DFT results

## ZrTe2 in P-3m1
LDA (VWN) results
density of electronic states g(E) within roughly 0.2 eV on either side of the Fermi level: 0.343 states/eV per atom
⟨vF⟩: 5.347 10⁵ m/s

## corundum-type Rh2O3, (0001) slab, film 9.3 angstroms in thickness
r²SCAN+D3(BJ) results
electron affinity: 4.40 eV